First-principles data

Hf4Mn2Fe3Co3 (#2) by DFT-PBEsol → electronic DOS in a window of about ±0.4 eV centered on the Fermi energy 1.195 states/eV per atom, spin polarization P close to the Fermi level -4.87 %, largest local magnetic moment (spin contribution) 1.641 Bohr magnetons, mixing enthalpy with respect to R-3m Hf2MnCo3 and R-3m Hf2MnFe3 14.63 meV per atom
Pd (R-3m) by WC → electronic DOS in a window of about ±0.2 eV centered on the Fermi energy 2.297 states/eV per atom, average Fermi velocity 2.314 10⁵ m/s